First-principles data

[r²SCAN+rVV10] Cu3Pd(P2O7)2 (P-1, No. 2): volume = 12 Å³/atom
[r²SCAN] Ba5GeN2 (P2_1/m, No. 11): energy of formation = -0.6 eV/atom
[r²SCAN] Nb5N2 (C2/c): density = 8.16 g/cm³, cohesive energy = 6.83 eV/atom, states at Fermi level = 0.495 per eV per atom
[r²SCAN] BaCo2SnN2 (P1, No. 1) (remark: the magnetic order is undecided): net moment = 0.6 μB/atom
[r²SCAN] YAl3N4 (P3m1): calculated band gap = 3.1 eV
[r²SCAN] AuSn5Ge (Cm, No. 8): energy of formation = 0.2 eV/atom
[r²SCAN+U] GaTi3O6 (P-1): energy of formation = -2.9 eV/atom
[r²SCAN] NbTcP2 (P-6m2): volume = 15 Å³/atom
[r²SCAN+rVV10] Li2MgAs2 (Cmc2_1, No. 36): mass that the first step takes up as O2 = 8.5 %
[DD-RSH-CAM with spin-orbit coupling] NaSbO3 (Pm-3m): calculated band gap = 2.9 eV; vs observed: NaSbO3 (ilmenite, R-3): band gap 3.6 eV
[r²SCAN+rVV10] SiS3 (P1, No. 1), no spin: volume = 26 Å³/atom
[HSE06] W7Se10S12 (P1, No. 1): calculated band gap = 1.9 eV
[r²SCAN+U] SrCaCrTiO6 (C2/c, No. 15): net moment = 0.2 μB/atom
[r²SCAN+U] Na3Cu3O4 (C2/m, No. 12): volume = 12 Å³/atom
[r²SCAN+U+rVV10] FeSeCl7 (P1, No. 1): shear modulus = 8 GPa, Young's modulus = 19 GPa
[r²SCAN+rVV10] MgCdGe2As2P2 (C2, No. 5): volume = 23 Å³/atom
[r²SCAN+rVV10] CuSe (copper monoselenide) (P4/nmm, No. 129): net moment = 0.0 μB/atom
[r²SCAN] Mn5Pd4Sn3 (I4/mmm) (remark: the magnetic order is undecided): largest atomic moment = 4.22 μB, magnetisation = 0.25 T, size of the spin polarisation at Fermi level = 8 %, lead of parallel spins over the best other order = -109 meV per magnetic atom
[r²SCAN] Tc4Os3Al (Pmma, No. 51): energy of formation = -0.1 eV/atom
[r²SCAN+U] NiGeRuO5 (P-1): volume = 11 Å³/atom
[r²SCAN+U+rVV10] W2MoO7 (P21): volume = 12 Å³/atom
[r²SCAN] CoSn2Si2 (C2/m, No. 12): calculated band gap = 0.0 eV
[r²SCAN+U] MgCoB2O5 (P-1, No. 2): energy of formation = -2.5 eV/atom
[r²SCAN] VCu (P4/nmm, No. 129): density = 7.53 g/cm³, energy above competing phases = 73 meV/atom, cohesive energy = 4.21 eV/atom, states at Fermi level = 0.62 per eV per atom